compound, symmetry, case, functional, substitution energy [eV]
Ga2Pd4ZrSc, No. 187, "Au_Pd (next to 3 Ga, 4 Pd, 3 Sc and 1 Zr), substitution level 1/16", PET-OMat-S (machine-learned potential), 0.37